First-principles data

a calculation of effective masses (r2SCAN on HSE06's structure, without spin-orbit coupling) run on RbSr2Nb3O10 (P4/mmm) finished: holes' distance to the next band at their edge = 0.00 eV, least vertical distance from the electrons' band to the next, near its edge, in r2SCAN = 0.43 eV, holes' least distance to the next band, among the states near their edge = 0.00 eV
r2SCAN+rVV10 run on NaCl-type copper(I) chloride finished: holes' distance to the next band at their edge = 0.00 eV, holes' least distance to the next band, among the states near their edge = 0.00 eV, distance from the electrons' edge to the other spin's = 0.00 eV, distance from the holes' edge to the other spin's = 0.00 eV
r2SCAN+rVV10 run on 3R-ZrCl2 (R3m) finished: holes' distance to the next band at their edge = 3.00 eV, electrons' least distance to the next band, among the states near their edge = 0.53 eV, holes' least distance to the next band, among the states near their edge = 3.00 eV, mean hole mass within the layers = 0.47 mₑ
r2SCAN+rVV10 run on Zn7Se5Br4 (I-4m2) finished: holes' distance to the next band at their edge = 0.00 eV, electrons' least distance to the next band, among the states near their edge = 0.51 eV, holes' least distance to the next band, among the states near their edge = 0.00 eV, mean electron mass within the layers = 0.18 mₑ
r2SCAN run on CdSn9Sb2O24 (P2) finished: holes' distance to the next band at their edge = 0.28 eV, electrons' least distance to the next band, among the states near their edge = 1.02 eV, holes' least distance to the next band, among the states near their edge = 0.06 eV, distance from the electrons' edge to the other spin's = 0.00 eV, distance from the holes' edge to the other spin's = 0.00 eV
r2SCAN+rVV10 run on CsAuI2Br (I4/mmm) finished: holes' distance to the next band at their edge = 0.59 eV, electrons' least distance to the next band, among the states near their edge = 2.01 eV, holes' least distance to the next band, among the states near their edge = 0.47 eV, mean mass of the heavier carrier = 0.19 mₑ
r2SCAN+rVV10 run on CaP2Br2 (P21) finished: holes' distance to the next band at their edge = 1.66 eV, electrons' least distance to the next band, among the states near their edge = 0.13 eV, holes' least distance to the next band, among the states near their edge = 1.35 eV, distance from the electrons' edge to the other spin's = 0.00 eV, distance from the holes' edge to the other spin's = 0.00 eV, mean hole mass within the layers = 0.33 mₑ
r2SCAN run on Ge2SiSe4 (Pc) finished: holes' distance to the next band at their edge = 0.96 eV, electrons' least distance to the next band, among the states near their edge = 0.01 eV, holes' least distance to the next band, among the states near their edge = 0.64 eV, distance from the electrons' edge to the other spin's = 0.00 eV, distance from the holes' edge to the other spin's = 0.00 eV, mean mass of the heavier carrier = 0.86 mₑ
r2SCAN+rVV10 run on RbSn2IBr4 (I4/mcm) finished: holes' distance to the next band at their edge = 0.21 eV, electrons' least distance to the next band, among the states near their edge = 0.93 eV, holes' least distance to the next band, among the states near their edge = 0.03 eV
r2SCAN+rVV10 run on KCrTe (P4/nmm) finished: holes' distance to the next band at their edge = 0.00 eV, electrons' least distance to the next band, among the states near their edge = 0.78 eV, holes' least distance to the next band, among the states near their edge = 0.00 eV
r2SCAN+rVV10 run on scandium oxychloride (Pmmn) finished: holes' distance to the next band at their edge = 0.12 eV, electrons' least distance to the next band, among the states near their edge = 0.00 eV, holes' least distance to the next band, among the states near their edge = 0.00 eV, electron mass in the lightest direction within the layers = 0.86 mₑ, ratio of the heaviest to the lightest electron mass within the layers = 3.7
r2SCAN run on CaPbI4 (Pmma) finished: holes' distance to the next band at their edge = 0.66 eV, electrons' least distance to the next band, among the states near their edge = 1.09 eV, holes' least distance to the next band, among the states near their edge = 0.41 eV, mean hole mass within the layers in r2SCAN = 0.95 mₑ
r2SCAN run on Cs2AgAuCl6 (I4/mmm) finished: holes' distance to the next band at their edge = 0.78 eV, greater of the two carriers' density-of-states masses = 3.55 mₑ
r2SCAN+rVV10 run on AgInP2Se6 (R3) finished: holes' distance to the next band at their edge = 0.40 eV, electrons' least distance to the next band, among the states near their edge = 1.05 eV, holes' least distance to the next band, among the states near their edge = 0.16 eV, mean hole mass within the layers = 0.82 mₑ
r2SCAN run on GaGeP (Pmn21) finished: holes' distance to the next band at their edge = 0.80 eV, electrons' least distance to the next band, among the states near their edge = 0.00 eV, holes' least distance to the next band, among the states near their edge = 0.23 eV, distance from the electrons' edge to the other spin's = 0.00 eV, distance from the holes' edge to the other spin's = 0.00 eV, mean mass of the heavier carrier = 0.23 mₑ
r2SCAN run on NaPbSeBr (P4/nmm) finished: holes' distance to the next band at their edge = 0.49 eV, electrons' least distance to the next band, among the states near their edge = 0.00 eV, holes' least distance to the next band, among the states near their edge = 0.11 eV, mean mass of the heavier carrier in r2SCAN = 0.23 mₑ